{"formula": "FePt₈ intermetallic", "sg": "P1̄", "xc": "r2SCAN", "density [g/cm³]": 19.82, "energy above competing phases [meV/atom]": 36, "cohesive energy [eV/atom]": 5.70, "states at Fermi level [per eV per atom]": 1.04}
{"formula": "B₂LuO₆Sc", "sg": "R3̄", "xc": "r2SCAN", "density [g/cm³]": 5.28, "energy above competing phases [meV/atom]": 4, "cohesive energy [eV/atom]": 7.08}
{"formula": "indium tungsten oxide (In₆WO₁₂)", "sg": "R3̄", "xc": "r2SCAN+rVV10", "density [g/cm³]": 7.62, "energy above competing phases [meV/atom]": 4, "cohesive energy [eV/atom]": 5.05}
{"formula": "double perovskite CoIrLa₂O₆", "xc": "r2SCAN", "density [g/cm³]": 8.34, "energy above competing phases [meV/atom]": 26, "cohesive energy [eV/atom]": 6.08, "states at Fermi level [per eV per atom]": 0.20}
{"formula": "scandium sulfide (Sc₂S₃)", "sg": "Fddd", "xc": "r2SCAN+rVV10", "density [g/cm³]": 2.94, "cohesive energy [eV/atom]": 5.75, "observed": "density = 2.91 g/cm³ (orthorhombic, 298 K), cohesive energy = 5.71 eV per atom (heats of formation)"}
{"formula": "PbSi₃Te₄", "sg": "R3m", "xc": "r2SCAN+rVV10", "density [g/cm³]": 5.75, "energy above competing phases [meV/atom]": 318, "cohesive energy [eV/atom]": 3.31}
{"formula": "L12 TiPd3", "sg": "Pm-3m", "xc": "r2SCAN", "density [g/cm³]": 10.33, "energy above competing phases [meV/atom]": 9, "cohesive energy [eV/atom]": 4.90, "states at Fermi level [per eV per atom]": 0.30}
{"formula": "As₂Cs₂Ge", "sg": "Ibam", "xc": "vdW-DF-cx", "density [g/cm³]": 4.52, "energy above competing phases [meV/atom]": -40}
{"formula": "MgZr₆Sn intermetallic", "sg": "P6̄m2", "xc": "r2SCAN", "density [g/cm³]": 6.39, "energy above competing phases [meV/atom]": 23, "cohesive energy [eV/atom]": 5.08, "states at Fermi level [per eV per atom]": 0.44}
{"formula": "Pr₃Mg₂Zn₉ intermetallic", "sg": "Immm", "xc": "r2SCAN+rVV10", "density [g/cm³]": 6.45, "energy above competing phases [meV/atom]": 7, "states at Fermi level [per eV per atom]": 0.53}
{"formula": "IO₄Pr₃", "sg": "Cmcm", "xc": "r2SCAN", "density [g/cm³]": 6.11, "energy above competing phases [meV/atom]": -9}
{"formula": "Bi₂SbTe₃", "sg": "P3̄m1", "xc": "r2SCAN+D4", "density [g/cm³]": 7.40, "energy above competing phases [meV/atom]": 8, "states at Fermi level [per eV per atom]": 0.02}
{"formula": "magnesium zirconium oxide (MgZrO₃)", "sg": "R3̄", "xc": "r2SCAN", "density [g/cm³]": 4.68, "energy above competing phases [meV/atom]": 70, "cohesive energy [eV/atom]": 6.55}
{"formula": "SSc₂Si", "sg": "R3̄m", "xc": "r2SCAN+rVV10", "density [g/cm³]": 3.27, "cohesive energy [eV/atom]": 5.52, "states at Fermi level [per eV per atom]": 0.245}
{"formula": "sodium nickel phosphide (NaNi₄P₂)", "sg": "P4₂/mnm", "xc": "r2SCAN", "density [g/cm³]": 6.19, "energy above competing phases [meV/atom]": 6, "cohesive energy [eV/atom]": 4.27, "states at Fermi level [per eV per atom]": 0.59}
{"formula": "copper cadmium gallium sulfide (CuCd₂GaS₄)", "sg": "Cm", "xc": "r2SCAN", "density [g/cm³]": 4.62, "energy above competing phases [meV/atom]": 74, "cohesive energy [eV/atom]": 3.27}
{"formula": "lithium tantalum oxide (LiTaO₂)", "sg": "P6₃/mmc", "xc": "r2SCAN", "density [g/cm³]": 9.63, "energy above competing phases [meV/atom]": -28, "cohesive energy [eV/atom]": 6.39}
{"formula": "hexagonal Li₃Sb", "xc": "r2SCAN", "density [g/cm³]": 3.00, "energy above competing phases [meV/atom]": -84, "cohesive energy [eV/atom]": 2.56, "observed": "density = 2.98 g/cm³ (α, X-ray density)"}
{"formula": "bismuth indium sulfide (Bi₃InS₆)", "sg": "R3m", "xc": "r2SCAN+rVV10", "density [g/cm³]": 6.16, "energy above competing phases [meV/atom]": 42, "cohesive energy [eV/atom]": 3.35}
{"formula": "Sb4P3S", "sg": "Pm", "xc": "r2SCAN+rVV10", "density [g/cm³]": 5.45, "energy above competing phases [meV/atom]": 149, "cohesive energy [eV/atom]": 3.02, "states at Fermi level [per eV per atom]": 0.29}
{"formula": "C14 TiZn₂", "sg": "P6₃/mmc", "xc": "r2SCAN", "density [g/cm³]": 6.70, "energy above competing phases [meV/atom]": -53, "cohesive energy [eV/atom]": 2.83, "states at Fermi level [per eV per atom]": 0.47}
{"formula": "hexagonal Bi₂Ge₂Te₅", "sg": "P3̄m1", "xc": "r2SCAN+D4", "density [g/cm³]": 7.08, "energy above competing phases [meV/atom]": 43, "observed": "density = 7.17 g/cm³ (trigonal, 293 K, from X-ray cell)"}
{"formula": "Ge₂O₆Pb", "sg": "P4₂/mnm", "xc": "r2SCAN", "density [g/cm³]": 7.69, "energy above competing phases [meV/atom]": 89, "cohesive energy [eV/atom]": 4.52}
{"formula": "CsPbF3", "sg": "R3c", "xc": "r2SCAN", "density [g/cm³]": 5.97, "energy above competing phases [meV/atom]": -15, "cohesive energy [eV/atom]": 3.93, "observed": "CsPbF3 (Pm-3m): density = 6 g/cm³"}